DFT results

At the Boltzmann equation in r2SCAN+U level, LiNiSbO4 (Imma, #74) shows a wave-like tunneling fraction of the lattice thermal conductivity at 300 K from the Boltzmann transport equation with r2SCAN+U of 1.94 % and a mean relative phonon linewidth at 300 K (BTE, r2SCAN+U) of 1.02 %.
According to r²SCAN, Nb4W5 (I4/mmm, #139) has an E_form of -0.04 eV/atom.
At the r²SCAN level, mercury(II) orthoarsenate (P21/c, #14) shows a mass density of 7.58 g/cc, a ΔE vs. competing phases of -32 meV/atom and a cohesive energy of 3.24 eV/atom.
At the HSE06 level, Ti3Sn2O10 (Cmm2, #35) shows a calculated minimum direct band gap of 3.40 eV.
At the r2SCAN, from the optical spectrum level, HfCuGeAs (P4/nmm) shows a plasma frequency of the Drude term of 3.32 eV.
At the r2SCANh level, Ta3O7F (Cmmm, #65) shows a calculated minimum direct band gap of 4.28 eV, a calculated SOC-corrected band gap of 3.61 eV, a mass density of 8.50 g/cc and a ΔE vs. competing phases of -4 meV/atom.
At the r2SCAN+rVV10 level, Bi3InS6 (P21/m, #11) (NSP calculation) shows a calculated minimum direct band gap of 1.51 eV.
At the r²SCAN level, FeCoB2(012) (P21/m, #11) shows a workfunction of 5.15 eV.
At the r²SCAN level, Ti3SiN2 (P63/mmc, #194) shows a modulus of rigidity of 138 GPa and a Young modulus of 342 GPa.
According to Eliashberg theory (on r2SCAN's linear response, with PBEsol's spin-orbit correction), Na3Tl (I4/mmm, #139) has an electronic heat capacity coefficient calculated with r2SCAN, after any correction for spin-orbit interaction of 7.45 mJ/(mol K²), a superconducting transition temperature from anisotropic Eliashberg theory in r2SCAN, including any correction for spin-orbit coupling of 0.5 K, a λ_ep (r2SCAN, with any SOC correction) of 0.51, a r2SCAN superconducting transition temperature from isotropic Eliashberg theory including any spin-orbit correction of 0.4 K, a London magnetic penetration depth of the defect-free crystal (r2SCAN plus any SOC correction) of 64 nm and a clean-limit coherence length (r2SCAN, with any SOC correction) of 1338 nm.
At the r2SCAN+U level, TiV2O4 (P-1, #2) shows a volume per atom of 10.7 Å^3/atom.
According to ensemble Monte Carlo (on r2SCAN's valleys corrected by HSE06), RhSbAs (P21/c, #14) has a drift velocity of electrons in an electric field of 100 kV/cm of 0.55 10⁷ cm/s.
According to anisotropic Eliashberg theory in r2SCAN, Zr2InC MAX phase (P63/mmc, #194) has a T_c (anisotropic Eliashberg, r2SCAN) of 0.0 K.
According to strained cells' levels (r2SCAN, without spin-orbit coupling), wurtzite GaN (P63mc) has a deformation potential constant E_1 for electrons of 6.7 eV.
According to HSE06, NiTeO3 (Pnma) has a net spin moment of 0.00 μB/atom.
According to r2SCAN+rVV10, rubidium stannate (Cmcm, #63) has a volume per atom of 18.8 Å^3/atom.